First-principles data

Calculations on Ru3Rh (Pmmn) with DFT (r2SCAN) yield a worst-axis ρ0λ of 6.47 ×10⁻¹⁶ Ω m².

With DFT (r2SCAN), we obtain for La3Cu4Ga2 (C2/m) a worst-axis ρ0λ of 19.9 ×10⁻¹⁶ Ω m².